DFT results

According to DFT (r2SCAN), monoclinic potassium titanium telluride (K₂Ti₅Te₈) (P2/m) (remark: the magnetic order is undecided) has a largest atomic moment of 0.96 μB, a magnetisation of 0.09 T and a size of the spin polarisation at Fermi level of 35 %.
At the hybrid DFT (HSE06) level, trigonal Cs₂TeO₃ (P-3m1) shows a calculated least direct gap of 4.83 eV and a calculated band gap with spin-orbit coupling of 4.67 eV.
According to r2SCAN+U, LuTiO3 (Pnma) has a bulk modulus of 189 GPa.
At the DFT (r2SCAN) level, the (001) surface of monoclinic BaTeO₃ (P2₁/m) shows an ionization energy of 5.3 eV.
At the DFT (r2SCAN) level, the (010) surface of Ba3GaAs3 (Pnma) shows a surface energy of 0.4 J/m2.
According to DFT (r2SCAN), MoSi2-type Ni₂Ta has a density of 12.80 g/cm³, a cohesive energy of 6.07 eV/atom and a states at Fermi level of 0.392 per eV per atom.
At the r2SCAN+U level, the (12-32) surface of rhombohedral lead iron oxide (Pb₃Fe₄O₉) (R-3) (remark: may be polar) shows a surface energy of 0.7 J/m2.
According to hybrid DFT (HSE06), Al4GeO8 (P-4m2) has an energy of formation of -2.8 eV/atom.
According to DFT (r2SCAN), hexagonal yttrium cobalt gallium oxide (YCo₂GaO₅) (P6₃/mmc) has a net moment of 0.0 μB/atom.
At the DFT (r2SCAN) level, orthorhombic cobalt palladium boride (Co₁₃Pd₄B₂) (Cmmm) shows an energy of formation of 0.1 eV/atom.
According to DFT (r2SCAN), BaBe4O5 (C2) has a bulk modulus of 149 GPa.
At the DFT (r2SCAN) level, the (112) surface of orthorhombic Lu₂Ni₉Al intermetallic (Cmmm) shows a surface energy of 2.2 J/m2.